| formula | space group | case | theory | result |
|---|---|---|---|---|
| orthorhombic Al₃BC₃ | #62 | - | derived from diffusion Monte Carlo on cohesion (with LDA's fixed nodes) and from the RPA on formation and cohesion (on r2SCAN's orbitals) | cohesive energy missed by the RPA 0.36 eV/atom |
| tetragonal Al₂CrLa₂O₉Sr | #139 | - | hybrid DFT (HSE06) | net magnetic moment μ 0.00 Bohr magnetons per atom |
| triclinic Cr₂Fe₃O₆ | #2 | - | r2SCAN+U | mass per unit volume 5.34 g cm⁻³; ΔE vs. competing phases 99 meV per atom |
| orthorhombic O₈Sr₂Tc₃ | #65 | (201̄) surface plane | DFT (r2SCAN) | γ_surf 1.20 J m⁻² |